Simulation summary

Ca<sub>5</sub>As<sub>4</sub>P<sub>4</sub> (C2/m), neutral Ca vacancy (site 2 of 3), vs. pure elements, 26 atoms/cell
functional: PBEsol
remark: doubtful
defect formation energy: 4.75 eV

NbFeIrAl (F-43m), neutral Ir-on-Nb antisite, 32-atom cell, from the pure elements
functional: r2SCAN
defect formation energy: 1.37 eV

ScCu2O4 (I41/a), neutral He interstitial, 28-atom cell, from the pure elements
functional: PBEsol
defect formation energy: 2.67 eV

Hf2Pd9Sn (P4/mmm), neutral Hf vacancy, 24-atom cell, from the pure elements
functional: PET-OMAD-S (machine-learned potential)
defect formation energy: 4.86 eV

Pb3SnS2Se2 (Pmm2), neutral S vacancy (site 1 of 2), 32-atom cell, from the pure elements
functional: r2SCAN
defect formation energy: 2.24 eV

La2YIn3Te6 (C2/m), neutral Te interstitial, 36-atom cell, from the pure elements
functional: PET-OMat-S (machine-learned potential)
defect formation energy: 1.00 eV

CaLaAuCu (F-43m), neutral Au-on-La antisite defect, vs. pure elements, 32 atoms/cell
functional: r2SCAN+SOC
remark: doubtful: it includes the strain energy of another functional's geometry
defect formation energy: 1.68 eV

GeSi<sub>4</sub>C<sub>2</sub> (Cm), neutral Ge self-interstitial, vs. pure elements, 42 atoms/cell
functional: PBEsol
remark: doubtful: the cell isn't fully relaxed
defect formation energy: 1.43 eV

Sr<sub>2</sub>LuBiO<sub>6</sub> (C2/m), neutral Bi-on-Sr antisite defect, vs. pure elements, 30 atoms/cell
functional: r2SCAN
defect formation energy: 5.04 eV

MgAg<sub>3</sub>Ga<sub>3</sub> (R-3), neutral Mg vacancy, vs. pure elements, 28 atoms/cell
functional: r2SCAN
defect formation energy: 0.79 eV

Ba<sub>2</sub>AuO<sub>2</sub>Br (R-3m), neutral Au-on-Br antisite defect, vs. pure elements, 24 atoms/cell
functional: r2SCAN
defect formation energy: 3.58 eV

CuAl<sub>7</sub> (P4/mmm), neutral Al vacancy (site 1 of 4), 32-atom simulation cell, Al-rich chemical potentials
functional: HSE06
remark: doubtful: it includes the strain energy of another functional's geometry
defect formation energy: 0.73 eV